Simulation summary

r2SCAN+U+rVV10 predicts that Cl6 Co1 Rb1 Rh1 (space group C2) has an other spins edge below the valence band top of 0.04 eV and an other spins edge above the conduction band bottom of 0.00 eV.
r2SCAN predicts that Cu1 Fe1 Pt2 (space group R3̄m) has an absorption of a small sphere in water (400 to 700 nm) of 15 μm²/μm³ and an absorption of a small sphere in water (700 to 1350 nm) of 3.5 μm²/μm³.
r2SCAN+rVV10 predicts that C1 Cl18 Tl4 Zr6 (space group C2/m) has an electrons per atom (filled shells, Cl 3p) of 5.4 and a band centre from the valence band top (filled shells, Cl 3p) of -4.02 eV.
r2SCAN predicts that Al1 Mg1 Sr2 (space group Fm3̄m) has a states at the Fermi level per eV per atom of its element (Sr 4d) of 0.64 and a states at the Fermi level per eV per atom of its element (Al 3p) of 1.10.
r2SCAN+U shifted to the HSE06 gap gives Fe3 O10 P2 (space group P2₁/c) a refractive index at 589 nm (at 44° from c) of 2.29, a refractive index at 589 nm (along b) of 2.92 and a refractive index at 589 nm (at 15° from a) of 3.09.
r2SCAN predicts that Li2O2 (space group P-62m) has an elastic constant (C11) of 181 GPa, an elastic constant (C12) of 50.0 GPa, an elastic constant (C13) of 6.0 GPa, an elastic constant (C33) of 256 GPa and an elastic constant (C44) of 20.5 GPa.
r2SCAN gives Ni2 Sc2 Zr3 (space group C2/m) a resistivity times mean free path along worst axis of 26.9 ×10⁻¹⁶ Ω m².
r2SCAN shifted to the HSE06 gap gives Na2ScInO4 (space group P2/m) a refractive index at long wavelengths of 1.85, an electronic permittivity of 3.44, a refractive index at 589 nm of 1.89, a birefringence at long wavelengths of 0.096, a birefringence at 589 nm of 0.104 and a Abbe number of 35.
r2SCAN predicts that Sb2 Sc2 Y1 Zr1 (space group I4mm) has an absorption of a small sphere in water (400 to 700 nm) of 15 μm²/μm³ and an absorption of a small sphere in water (700 to 1350 nm) of 6.7 μm²/μm³.
r2SCAN gives Ag2 Ge1 Mg1 Sr1 (space group Imm2) a field gradient Vzz (Sr) of 3.30 ×10²¹ V/m², a field gradient's asymmetry (Sr) of 0.46, a quadrupole coupling size (Sr) of 24.3 MHz, a highest NQR line (Sr) of 3.98 MHz, a field gradient Vzz (Mg) of -0.74 ×10²¹ V/m² and a field gradient's asymmetry (Mg) of 0.54.
r2SCAN+rVV10 predicts that InBi (space group P63mc) has an interband ε2 (3 eV) of 15 and an interband ε2 (5 eV) of 8.0.
r2SCAN gives C2 La1 Mn1 (space group Cc) a quadrupole coupling size (Mn) of 84.0 MHz and a highest NQR line (Mn) of 24.9 MHz.